Simulation summary

We ran r2SCAN meta-GGA on the (10-17) surface of Y<sub>2</sub>MgO [R-3m] and found that its work function is 3.1 eV.
We ran r2SCAN meta-GGA on Bi14Mo5O36 [C2] and found that its atomic volume is 15 A^3/atom.
We ran HSE06 hybrid DFT on Pb3ZrTi2O9 [Pmm2] and found that its total magnetic moment per atom is 0.0 μB/atom.
We ran HSE06 hybrid DFT on LiAsO3 [R3c] and found that its total magnetic moment per atom is 0.0 μB/atom.
When BaSiO<sub>3</sub> (barium metasilicate) [C2/c] is calculated with r2SCAN meta-GGA, the electronic contribution to the dielectric constant is 2.70, the lowest optical phonon frequency at Γ is 65 cm⁻¹ and the maximum zone-center phonon frequency with LO-TO splitting is 1118 cm⁻¹.
When Ag15CuAl16Se8S24 [P1] is calculated with r²SCANh, the ΔE<sub>f</sub> is -0.9 eV atom⁻¹.
When Er<sub>2</sub>PdAl<sub>3</sub> [R-3m] is calculated with r2SCAN meta-GGA, the density ρ is 7.60 g cm⁻³, the signed distance to the hull of all other phases (positive above) is 21 meV atom⁻¹ and the total DOS at the Fermi energy is 0.50 per eV per atom.
When MgBeO2 [I-42d] is calculated with HSE06 hybrid DFT, the theoretical smallest direct band-gap energy E<sub>g</sub>,dir is 6.51 eV.
We ran HSE06 hybrid DFT on KLuGe<sub>2</sub>O<sub>6</sub> [C2/c] and found that its theoretical energy gap is 5.4 eV.
When the (201) surface of TiIrGe [Pnma] is calculated with r2SCAN meta-GGA (remark: perhaps lowered by a distortion), the surface energy γ is 1.9 J m-2.
When the (210) surface of Hf2NbGe2 [P4/mbm] is calculated with r²SCAN+rVV10, the work function is 4.2 eV.
When Ba<sub>2</sub>PdH<sub>4</sub> [Pnma] is calculated with HSE06 hybrid DFT, the theoretical smallest direct band-gap energy E<sub>g</sub>,dir is 2.47 eV.
We ran r²SCAN+rVV10 on the (111) surface of ZnIn<sub>2</sub>SnO<sub>6</sub> [Ibca] and found that its depth of the valence band maximum below the vacuum level in semilocal DFT is 6.82 eV and its electron affinity at the semilocal level is 5.32 eV.
We ran r²SCAN+rVV10 on Zr2Zn3Al [Pmm2] and found that its rigidity modulus is 86 GPa and its modulus of elasticity in tension is 208 GPa.
When Tl<sub>2</sub>BaTe<sub>2</sub> [R-3m] is calculated with optB86b-vdW, the atomic volume is 38 A^3/atom.
We ran r2SCAN meta-GGA on the (001) surface of Ca<sub>3</sub>PtN [Pnma] and found that its surface energy γ is 0.8 J m-2.
When the (11-20) surface of Ti<sub>2</sub>Ni<sub>3</sub>Si [P6<sub>3</sub>/mmc] (no spin) is calculated with DFT (PBEsol), the work function is 4.5 eV.
We ran r2SCAN meta-GGA on the (111) surface of sulvanite Cu<sub>3</sub>NbTe<sub>4</sub> (remark: may be polar) and found that its surface energy γ is 0.6 J m-2.
We ran HSE06 hybrid DFT on PtSnO<sub>4</sub> [Cmmm] and found that its ΔE<sub>f</sub> is -1.1 eV atom⁻¹.
When HfNiBi [Pmma] is calculated with r²SCAN+rVV10, the mean energy for a set of vacant lattice sites is 1.91 eV.
We ran r²SCAN+rVV10 on LiGe<sub>2</sub>Te<sub>3</sub> [C2/m] and found that its atomic volume is 28 A^3/atom.
When AlVO4 [P-1] is calculated with HSE06 hybrid DFT, the ΔE<sub>f</sub> is -2.7 eV atom⁻¹.
We ran r²SCAN+rVV10 on the (11-20) surface of BaAl5 [P6/mmm] and found that its work function is 3.8 eV.
When Ba3Sn4Bi [Cmcm] is calculated with r²SCAN+rVV10, the atomic volume is 35 A^3/atom.